First-principles data

Crystal; System; Theory; Remark; Result
amorphous SiO2 with 4.1×10¹⁴ F atoms/cm²; ligand transfer F* + BBr3 → Br* + BFBr2, which hands Br to a top Si atom (originally bonded to 3 O and 1 F), 1.45 nm² surface cell; transition-state theory on HSE06-D3(BJ)//r2SCAN+rVV10; "r2SCAN+rVV10 missed its lab check on barriers; one patch of a glass that a learned potential made; the surface is metastable, as it has a lower form"; "log10 of the rate of crossing the barrier in s⁻¹ (from the gas at 1 Torr, per free site, 150 °C) -12.2; log10 of the rate of crossing the barrier in s⁻¹ (from the gas at 1 Torr, per free site, 250 °C) -9.8; log10 of the rate of crossing the barrier in s⁻¹ (from the gas at 1 Torr, per free site, 350 °C) -8.1; log10 of the rate constant of crossing the barrier in s⁻¹ (from the adsorbed state, 150 °C) -7.5; log10 of the rate constant of crossing the barrier in s⁻¹ (from the adsorbed state, 250 °C) -3.8; log10 of the rate constant of crossing the barrier in s⁻¹ (from the adsorbed state, 350 °C) -1.3"
Ge(100)-2×1 with the dangling bond of every dimer atom saturated by one F; etch step (*Ge)2(*GeF)GeF + NH3(g) → (*Ge)2(*GeF)Ge(NH2) + HF(g) (NH3 replacing F), 1.28 nm² surface cell; transition-state theory on rev-vdW-DF2//r2SCAN+rVV10; "r2SCAN+rVV10 missed its lab check on barriers; a lower path may exist; the products lie above the transition state"; "log10 of the rate of crossing the barrier in s⁻¹ (from the gas at 1 Torr, per free site, 600 °C) 4.4; log10 of the rate constant of crossing the barrier in s⁻¹ (from the adsorbed state, 25 °C) 6.1; log10 of the rate constant of crossing the barrier in s⁻¹ (from the adsorbed state, 250 °C) 8.7; log10 of the rate constant of crossing the barrier in s⁻¹ (from the adsorbed state, 600 °C) 10.1"